Simulation summary

orthorhombic Hg3K5NaPbSn2 (Amm2)
functional: r2SCAN+rVV10
calculated energy gap: 0.0 eV

tetragonal Ga2Ge (P4/mmm)
functional: r²SCAN
calculated energy gap: 0.0 eV

rhombohedral Al3InO6 (R32)
functional: r²SCAN
calculated energy gap: 2.4 eV

In2AlAsP2 (P1)
functional: r2SCAN+rVV10
calculated energy gap: 1.6 eV

tetragonal AlMnSi (I4mm)
functional: r²SCAN
calculated energy gap: 0.9 eV

monoclinic Mg2N3Nb (C2/c)
functional: r²SCAN
calculated energy gap: 1.7 eV

orthorhombic NiTiW2 (Pmm2)
functional: r²SCAN
calculated energy gap: 0.0 eV

Cs4SiBr3 (I-43m)
functional: r²SCAN
calculated energy gap: 1.9 eV

hexagonal Bi2O3 (P6_4)
functional: DD-RSH-CAM with spin-orbit coupling
calculated energy gap: 5.2 eV
experimental value: Bi2O3 (phase not stated): band gap = 2.8 eV (300 K, direct)

CaBiFeO4 (Pbca)
functional: r2SCAN+U
calculated energy gap: 2.8 eV

orthorhombic AsCa3N
functional: r²SCAN
calculated energy gap: 1.3 eV

BaCuFeO3 (Pna21)
functional: r2SCAN+U
calculated energy gap: 2.3 eV

hexagonal BN (P6_3mc)
functional: r²SCAN
calculated energy gap: 5.4 eV
experimental value: BN (h-BN, P63/mmc): band gap = 6.1 eV

cubic InMo3 (Pm-3n)
functional: r²SCAN
calculated energy gap: 0.0 eV

InSiPS2 (P21/m)
functional: r2SCAN+rVV10
calculated energy gap: 0.7 eV

monoclinic Fe7O16V3 (Cm)
functional: r2SCAN+U
calculated energy gap: 0.8 eV